DFT results

Formula, Symmetry, Case, Method, Remark, Thermoelectric power at 900 K and a carrier density of 1e+18 cm⁻³ [μV K⁻¹], Thermoelectric power at 900 K and a carrier density of 1e+19 cm⁻³ [μV K⁻¹], Thermoelectric power at 900 K and a carrier density of 1e+20 cm⁻³ [μV K⁻¹], Thermoelectric power at 900 K and a carrier density of 1e+21 cm⁻³ [μV K⁻¹]
Ba3In2P4, C2/c, electrons as charge carriers, r2SCAN+SOC, -, -737, -539, -342, -152
K3MnCrO8, R3m, hole carriers, r2SCAN+SOC, "The undoped crystal's own electrons and holes change the coefficient by 10 μV/K or more up to 10¹⁹ per cm³ at 900 K, and the second set's often at heavier doping and lower temperature too. Those values hang on the gap, and on giving electrons and holes the same relaxation time. r2SCAN usually makes a gap too narrow. HSE06 gives these bands a gap of 2.05 eV", 507, 581, 448, 254